Calculated properties

formula & symmetry & case & method & remark & result \\
\hline
cubic Ag$_2$ScAl & Fm$\bar{3}$m & no grain boundaries, completely diffuse surface scattering, orientation average & RPBE + a Boltzmann size-effect model & not checked against measurements; its bulk resistivity comes from a calculation that missed its lab check & thin-film resistivity at 295 K (5 nm thick) 34.2 μΩ cm; thin-film resistivity at 295 K (10 nm thick) 26.8 μΩ cm; thin-film resistivity at 295 K (20 nm thick) 23.0 μΩ cm; thin-film resistivity at 295 K (50 nm thick) 20.8 μΩ cm \\
Ti3AlC & Pm-3m & r2SCAN structure & HSE06 & the lattice has imaginary phonons at 295 K in one or more functionals & ballistic conductance per area (across the (001) plane) 0.472 ×10¹⁵ S/m²; ballistic conductance per area (across the (110) plane) 0.434 ×10¹⁵ S/m²; ballistic conductance per area (across the (111) plane) 0.434 ×10¹⁵ S/m² \\
amorphous Si$_3$N$_4$ surface terminated with 4.3 NH$_2$ and 4.3 NH groups per nm² & - & band of the N-H stretch of NH bonded to two Si (2 modes per cell), supercell cross-section 1.2 nm² & rev-vdW-DF2 & one small patch, and a learned potential made the glass & mean length of the stretching bonds 1.020 Å \\
single iridium adatom on suspended monolayer GaSe without defects & - & - & HSE06+rVV10 on r2SCAN+rVV10 geometries & not checked against measurements; may not be converged; assumes that the spin changes freely & barrier to pass through the sheet from its deepest site 4.35 eV \\